First-principles data

| crystal | system | theory | remark | total-energy difference, final state (relaxed slab, departed species at rest) minus initial state (undisturbed slab, free projectile) [eV] |
|---|---|---|---|---|
| bromine-terminated silicon (100) in the 2×1 reconstruction (one Br at each end of every dimer) | one impact of a neutral 50 eV Ar atom, incident along the surface normal, on a trajectory passing 0.93 Å from the Br atom 2.1 Å above the top and 0.70 Å from the Si atom at the top, substrate at 0 K | r²SCAN+rVV10 on r²SCAN geometries | not checked against measurements; one trajectory, not a mean | 6.41 |
| hydroxylated monoclinic HfO2(001), with 7.6 bridging OH per nm², after adding 7.6 HF per nm² | one impact of a neutral 25 eV Ar atom, incident along the normal, on a line that passes 1.80 Å from H 0.1 Å above the top and 0.96 Å from F 0.9 Å below the top, slab at 0 K | PBEsol on r²SCAN geometries | not checked against measurements; a longer run might end differently; one trajectory, not a mean | 3.57 |
| β-Si3N4(0001) with OH and NH coverages of 6.0 and 6.0 nm⁻² | one impact of a neutral 50 eV Ar atom, incident along the normal, on a line that passes 1.51 Å from H 1.1 Å above the top and 0.44 Å from H 0.5 Å above the top, slab at 0 K | PBEsol on r²SCAN geometries | not checked against measurements; a longer run might end differently; one trajectory, not a mean | 4.50 |
| amorphous SiO2 surface with a free OH density of 1.4 nm⁻² | one impact of a neutral 25 eV O atom, incident along the normal, aimed at a point 0.1 Å from the highest Si atom, on a line that passes 1.28 Å from O at the top and 1.96 Å from H 0.1 Å above the top, slab at 0 K | RPBE on r²SCAN geometries | not checked against measurements; one trajectory, not a mean; a learned potential made the glass | 2.26 |